the first transition state in the aqueous cleavage of the Ga-O bond of Ga(OH)2(H2O)-OZn(OH)(H2O)2 (a cluster model of an oxide of In, Ga, Zn or Sn, such as IGZO or ITO) by HCl, 3 further explicit waters, etchant at 1 mol/L, its parts already together, a path on which the metal first binds the new group; at this point: Ga-Cl forms | B3LYP-D4/C-PCM | Ga-O distance (bond to the leaving group): 1.905 Å | magnitude of the imaginary frequency: 42 cm-1 | Ga-Cl distance (forming bond): 3.332 Å | angle between the forming bond and the bond to the leaving group: 167 degrees
monoclinic HfO2 (P21/c), S on O's site, charge -1, spin 1/2, on the O site with 3 Hf at a mean 2.08 Å, about C1 symmetry, nucleus: Hf with 7 O at 2.05 to 2.24 Å, 3.31 Å from the atom with the most spin | DD-PBE0 on HSE06 geometries (remark: hardly checked against measurements for such a metal; the orbital term is left out, and may be large; the isotropic part lacks core polarization) | isotropic ¹⁷⁷Hf hyperfine coupling a: 9.37 MHz | axial ¹⁷⁷Hf hyperfine coupling b (A∥ = a + 2b): -0.62 MHz
ZrO2 with the tetragonal P42/nmc structure, clamped to the polar phase's (001) plane at 0% biaxial strain, in its own lowest orientation | r²SCAN+rVV10 (remark: this method missed its lab check) | energy relative to the polar Pca21 film: 32.5 meV per formula unit
MnP-type nickel monosilicide (Pnma), Au substitutional on Ni paired with a Ni vacancy defect, in the lowest form on its migration path | r2SCAN meta-GGA (remark: a rival form or path lies close; not checked against measurements) | lowest principal value of the elastic dipole (positive if it expands the crystal): 7.0 eV | middle principal value of the elastic dipole (positive if it expands the crystal): 7.1 eV | highest principal value of the elastic dipole (positive if it expands the crystal): 7.2 eV
wurtzite-type ZnO with calcium substituted on 33.3% of the cation sites, stress-free, one quasi-random Zn32Ca16O48 cell, uniform polarization reversal through the layered hexagonal structure | r²SCAN+rVV10 | volume per cation site (at the transition state): 25.45 Å³ | c/a ratio (at the transition state): 1.283 | calculated band gap (at the transition state): 2.04 eV
gaseous CF3CH2CHF2, name: 1,1,1,3,3-pentafluoropropane | CCSD(T)//ωB97X-D3(BJ) (remark: not checked against measurements; the ion is at best metastable) | adiabatic electron affinity (the anion is rearranged): -0.45 eV | anion vertical detachment energy (the anion is rearranged): 1.88 eV
aqueous-phase scission of the yttrium–oxygen bond in Y(OH)2(H2O)-OY(OH)2(H2O) (a molecular model for Y2O3) by H3PO4, 3 further explicit waters, etchant at 1 mol/L, a path on which the metal first binds the new group | ωB97M-V/SMD//B3LYP-D4 (remark: this method missed its lab check; the change with temperature is unreliable; the metal has fewer neighbors than in many solids, so may react far more easily than its film; the metal may hold too few waters; ωB97M-V's barriers on metals are below measured ones; forms with a further bridge, which can be much lower, were left out) | Gibbs energy barrier at 80 °C (largest rise from the reactants or any minimum reached first): 53.8 kJ/mol | log10 of the Eyring rate per bond in s⁻¹ (80 °C, 1 mol/L of etchant): 4.9 | Gibbs energy barrier at 160 °C (largest rise from the reactants or any minimum reached first): 55.2 kJ/mol | log10 of the Eyring rate per bond in s⁻¹ (160 °C, 1 mol/L of etchant): 6.3
reaction Nb(N(CH3)2)5* → Nb(CH3NCH2)(N(CH3)2)4* + H* on Si-terminated NbSi2(10-12) | RPBE//rev-vdW-DF2 (remark: the reactant is unbound in this method, so this means little; the top lies below the separated reactants or products) | activation barrier from the adsorbed reactant: -0.09 eV
amorphous In-Zn oxide (In:Zn = 1:1), O atom (bonded to 3 In and 1 Zn; 2.91 Å from the defect) at an O vacancy holding one H (charge +1; as H on metal; the missing O was bonded to 4 In; nearest metals In at 2.1 Å, In at 2.1 Å, In at 2.4 Å, In at 2.5 Å and In at 3.6 Å) | r2SCAN meta-GGA (remark: such values missed their lab check; a learned potential made the glass) | quadrupole coupling C_Q of ¹⁷O: 1.26 MHz | field-gradient asymmetry η: 0.27
gaseous Mn(iPr-fmd)2, iPr-fmd: N,N'-diisopropylformamidinato | PBE0-D3(BJ) | dipole moment: 0.01 D | HOMO energy: -5.51 eV | calculated HOMO-LUMO gap: 5.17 eV | zero-point energy: 1131.9 kJ/mol | standard entropy at 298 K: 716 J/(mol K) | harmonic wavenumber of the strongest infrared band: 1625 cm-1
gas-phase dissociative electron attachment e⁻ + SiMe2Br2 → SiMeBr2 + CH3⁻ | r²SCAN-D4//ωB97X-D3(BJ) (remark: not checked against measurements) | thermochemical threshold energy at 0 K: 3.69 eV
4H-silicon carbide, C vacancy defect paired with H at an interstitial site, 4H polytype, charge 0, Cs symmetry | PBEsol at r²SCAN's lattice | bond length H-Si (the shortest at the defect, 96-site cell, one k-point): 1.618 Å
boron nitride (P6_3mc), (0001) intrinsic stacking fault with ...ABABCBCB... stacking | HSE06 on r²SCAN geometries | step in an electron's potential energy across the fault (going towards the cation face): -0.045 eV
BH2OH_ads on ruthenium (0001) | optB88-vdW//rev-vdW-DF2 (remark: the same calculation in rev-vdW-DF2 missed its lab check on binding energies) | harmonic free energy of adsorption at 10 Pa (200 °C): -0.69 eV | harmonic free energy of adsorption at 10 Pa (300 °C): -0.43 eV | harmonic free energy of adsorption at 10 Pa (400 °C): -0.17 eV
amorphous InGaZnO4 with a low mass density of 5.24 g cm⁻³, O atom (bonded to 3 In; 3.89 Å from the defect) at interstitial H (charge -1; as a hydroxyl; nearest metals In at 2.6 Å, In at 2.6 Å, Ga at 2.7 Å, Ga at 2.8 Å and In at 2.8 Å) | HSE06 on r²SCAN geometries (remark: such values missed their lab check; a learned potential made the glass; metals trap two of the electrons, and in HSE06 such forms are almost never as stable as charge +1) | quadrupole coupling C_Q of ¹⁷O: 5.24 MHz
H-covered Si(110) with one H adsorbed on each first-layer Si atom, recoil ejection of SiH from the surface, kick 25° from the outward normal at a random open azimuth to the group SiH as a whole, which has 3 Si-Si bonds to the surface and whose Si lies 1.22 Å below the highest atom, 1.25 nm² cell at 0 K | r2SCAN meta-GGA (remark: Bader's method divides the host's own bonds unreliably) | Bader charge of the kicked Si (before the kick): 0.54 e | mean Bader charge of the Si bonded to it (before the kick): 0.49 e
amorphous In-Ga-Zn-O (In:Ga:Zn = 4:2:3), H atom (neighbours Zn at 1.76 Å (which has 4 O), In at 1.87 Å (5 O); nearest O at 2.61 and 2.64 Å) at interstitial H (charge -1; as H on metal; nearest metals Zn at 1.8 Å, In at 1.9 Å, Zn at 3.0 Å, Zn at 3.1 Å and In at 3.2 Å) | LAK on r²SCAN geometries (remark: such values missed their lab check, which had only other elements; a learned potential made the glass; usually not the lowest form at this charge) | quadrupole coupling C_Q of ²H: 0.066 MHz | field-gradient asymmetry η: 0.09
an As dangling bond (backed by one Al, one Ga and one In) near the interface of Al2O3 on As-terminated In0.5Ga0.5As(001), 1.1 Å into the In0.5Ga0.5As from interface 1, the upper As-terminated (001) face of In0.5Ga0.5As against Al2O3, total charge -1, reaction: As-H + H in a bond of the channel → bare As + H2 | r2SCAN meta-GGA (remark: one path at one site in one model; the bonds that change differ from those named; the H2 is bound to the site; not checked against measurements) | energy of the initial state relative to the neutral dangling bond alone, H2 in the gas and an electron at the conduction edge of In0.5Ga0.5As: -0.53 eV | energy of the transition state relative to the neutral dangling bond alone, H2 in the gas and an electron at the conduction edge of In0.5Ga0.5As: 0.69 eV
a-Al2O3 substrate with 7.2 OH per nm² after the Ru(DMBD)(CO)3 precursor has reacted to give surface-bound Ru(DMBD)(CO)2 and free CO, reaction Ru(dmbd)(CO)2* + H2 → RuH(CO)2(dmbd·H)*, 1.11 nm² cell | rev-vdW-DF2//r²SCAN+rVV10 (remark: not checked against measurements; one patch of a glass that a learned potential made; the slab has a lower form) | reaction energy (from the separated reactants to the adsorbed products): -0.05 eV
N vacancy near the interface of Si3N4 on the polar faces of Al0.25Ga0.75N, 5.9 Å into the Al0.25Ga0.75N from interface 2, the N face, (000-1), of Al0.25Ga0.75N against Si3N4, total charge +2, reaction: H in the N vacancy → the vacancy + H on a nearby anion | r2SCAN meta-GGA (remark: one path at one site in one model; only H's modes are counted; not checked against measurements) | zero-point correction to the forward barrier (with hydrogen): 0.007 eV | zero-point correction to the forward barrier (with deuterium): 0.005 eV | zero-point correction to the reverse barrier (with hydrogen): -0.158 eV | zero-point correction to the reverse barrier (with deuterium): -0.112 eV | zero-point correction to the reaction energy (with hydrogen): 0.165 eV | zero-point correction to the reaction energy (with deuterium): 0.117 eV
CH3CH2C* -> CH3CHC* + H* on γ-TiAl(110) with Al termination | harmonic transition-state theory on optB88-vdW//rev-vdW-DF2 (remark: the same calculation in rev-vdW-DF2 missed its lab check on barriers) | log10 of the forward rate constant in s⁻¹ (200 °C): 3.7 | log10 of the forward rate constant in s⁻¹ (300 °C): 5.3 | log10 of the forward rate constant in s⁻¹ (400 °C): 6.4 | log10 of the backward rate constant in s⁻¹ (300 °C, per site at unit coverages): 4.1
amorphous Ga-Zn oxide (Ga:Zn = 1:5), O atom (bonded to 1 Ga and 2 Zn; 3.16 Å from the defect) at an O vacancy holding one H (charge -1; as H on metal; the missing O was bonded to 4 Zn; nearest metals Zn at 1.8 Å, Zn at 1.8 Å, Zn at 2.2 Å, Zn at 2.7 Å and Zn at 3.3 Å) | r2SCAN meta-GGA (remark: such values missed their lab check; a learned potential made the glass; metals trap two of the electrons, and in HSE06 such forms are almost never as stable as charge +1) | quadrupole coupling C_Q of ¹⁷O: 5.03 MHz | field-gradient asymmetry η: 0.41
β-Si3N4(0001) with 6.0 NH2 and 6.0 NH per nm², Ge atom (bonded to 4 Cl, and to N of the surface) of intact adsorbed GeCl4, coverage 0.67 per nm² | r²SCAN ΔSCF on r²SCAN+rVV10 geometries (remark: its lab check passed, but had no case like this; a 3p hole stands in for the 3d one; a bond of the surface opens) | core-level Ge 3d5/2 binding energy (from the vacuum level of the adsorbate-free surface, calibrated to one measured line): 35.41 eV
H_i near the o-Hf0.5Zr0.5O2(100)/a-SiO2 interface, 4.1 Å into the orthorhombic Hf0.5Zr0.5O2 from interface 1, bonded to 1 O at charge +1, bonded to 1 Hf + 1 Zr at charge -1 | HSE06 hybrid DFT (remark: one site in one model; the H stays a proton, with its electrons on the stack's own atoms) | net spin moment (charge state 0): 1 μB | length of the H atom's shortest bond, to O (charge state 0): 1.003 Å | intrinsic atomic orbital (IAO) charge of the H atom (charge state 0): 0.29 e | largest Hirshfeld spin of one atom, on Zr (charge state 0): 0.40 μB
nickel disilicide (Fm-3m), Al substitutional on Si | RPBE (remark: not checked against measurements) | relaxation volume: 0.4 Å³ | slope of the formation energy with tensile biaxial strain in the (001) plane: -2 meV/% | slope of the formation energy with tensile strain under uniaxial stress along [100]: -1 meV/%
amorphous SiO2 with 4.1 OH per nm², reaction O-[C4H12NSi]* + RuCp2 → O-Ru(C5H5)* + [C4H12NSi]C5H5 (RuCp2 = bis(cyclopentadienyl)ruthenium) at a full inhibitor layer of bis(dimethylamino)dimethylsilane (bound by SiMe2(NMe2)2 + H* → SiC4H12N* + C2H7N; 2.1 per nm²), 1.45 nm² cell, gas at 10 Pa | transition-state theory on ωB97M-V//r²SCAN+rVV10 (remark: not checked against measurements; a higher saddle may lie on the way; from a constrained structure, not a true saddle; one patch of a glass that a learned potential made; the slab has a lower form; with estimated vibrations) | log10 of the net rate per site in s⁻¹, ignoring competing reactions (150 °C): -42.4 | log10 of the net rate per site in s⁻¹, ignoring competing reactions (250 °C): -34.4 | log10 of the net rate per site in s⁻¹, ignoring competing reactions (350 °C): -29.0
pair of neutral F and Ne atoms in vacuum, lowest electronic state found | scalar-relativistic r²SCAN | highest occupied orbital energy (0.3 Å apart): -4.25 eV | highest occupied orbital energy (0.35 Å apart): -5.49 eV | highest occupied orbital energy (0.4 Å apart): -4.25 eV | highest occupied orbital energy (0.45 Å apart): -3.56 eV | highest occupied orbital energy (0.5 Å apart): -3.28 eV | highest occupied orbital energy (0.6 Å apart): -2.87 eV
pair of neutral Ca and Zn atoms in vacuum, lowest electronic state found, relative to the separate atoms | scalar-relativistic MP2 (remark: not checked against measurements) | interaction energy (2.8 Å apart): 0.361 eV | interaction energy (3 Å apart): 0.151 eV | interaction energy (3.25 Å apart): 0.021 eV
amorphous In-Ga oxide (In:Ga = 1:1), Ga atom (bonded to 4 O; 3.40 Å from the defect) at an O vacancy (charge 0; the missing O was bonded to 3 In; nearest metals In at 1.7 Å, In at 1.9 Å, In at 2.6 Å, Ga at 3.4 Å and Ga at 3.5 Å) | HSE06 on r²SCAN geometries (remark: such values missed their lab check; a learned potential made the glass) | quadrupole coupling C_Q of ⁷¹Ga: 21.2 MHz
O-deficient site (V_O) with added H close to the a-HfO2/a-InGaZnO4 interface, 1.1 Å into the amorphous HfO2 from interface 1 | HSE06 hybrid DFT (remark: one site in one model; a nearby site is lower; a lower state of another sort isn't counted; a lower structure may be missing; the passivant doesn't stay bonded at the defect; includes a wider rearrangement of the stack; not checked against measurements) | binding energy (positive if bound) relative to interstitial H 5.6 Å into the amorphous HfO2 (Fermi level at the VBM of amorphous InGaZnO4): 2.29 eV | binding energy (positive if bound) relative to interstitial H 5.6 Å into the amorphous HfO2 (Fermi level at the CBM of amorphous InGaZnO4): 2.29 eV
gaseous RuO, name: ruthenium monoxide | binary-encounter-Bethe (BEB) theory on Hartree-Fock orbitals with an ωB97M-V threshold (remark: not checked against measurements; Hartree-Fock's electronic state may differ from DFT's) | total electron-impact ionization cross section at 10 eV: 0.138 Å² | total electron-impact ionization cross section at 12 eV: 0.544 Å² | total electron-impact ionization cross section at 15 eV: 1.46 Å² | total electron-impact ionization cross section at 20 eV: 2.95 Å² | total electron-impact ionization cross section at 30 eV: 4.88 Å² | total electron-impact ionization cross section at 50 eV: 6.44 Å²
AlB2-type titanium diboride (P6/mmm), r2SCAN structure | HSE06 hybrid DFT | product ρλ of resistivity and mean free path (constant mean free path, along a): 20.3 ×10⁻¹⁶ Ω m² | product ρλ of resistivity and mean free path (constant mean free path, along c): 25.8 ×10⁻¹⁶ Ω m² | product ρλ of resistivity and mean free path (constant mean free path, from the conductivity's mean over directions): 21.9 ×10⁻¹⁶ Ω m²